First-principles data

| Compound | Space group | Method | Result |
|---|---|---|---|
| triclinic VSn2TlF8 | P-1 | r²SCAN+U | Sn 5p orbital occupancy per atom 0.9; tin 5p band centre (filled states only, valence band top at zero) -4.28 eV; V 3d orbital occupancy per atom 2.9; vanadium 3d band centre (filled states only, valence band top at zero) -2.24 eV; F 2p orbital occupancy per atom 5.6; fluorine 2p band centre (filled states only, valence band top at zero) -4.59 eV |
| tetragonal Ru3MnV4 | P4/mmm | DFT-r2SCAN | ρλ product along the least favorable axis 13.3 ×10⁻¹⁶ Ω m²; transport spin polarisation 31 % |
| monoclinic Ti2Se3 | C2/m | DFT-r2SCAN | ρλ product along the least favorable axis 51.5 ×10⁻¹⁶ Ω m² |
| monoclinic Ni2MgAs2 | C2/m | DFT-r2SCAN | g(EF) 0.42 per eV per atom |
| G-phase Al16Co7Ti6 | - | DFT-r2SCAN | avg. Bader charge (Ti) 1.12 e; avg. Bader charge (Co) -3.97 e; avg. Bader charge (Al) 1.32 e |
| monoclinic MoBaN3 | C2/m | DFT-r2SCAN | energy above the convex hull 68 meV atom⁻¹; cohesive energy of the solid 5.12 eV/atom; ρ_calc 5.45 g/cm³ |
| triclinic C11H12Cl2N2OS2 | P-1 | r²SCAN+rVV10 | avg. Bader charge (C) 0.19 e; avg. Bader charge (H) 0.08 e; avg. Bader charge (O) -1.22 e; avg. Bader charge (N) -0.86 e; avg. Bader charge (S) 0.18 e; avg. Bader charge (Cl) -0.23 e |
| tetragonal Ga4La3Ge | I4/mcm | DFT-r2SCAN | g(EF) 0.53 per eV per atom |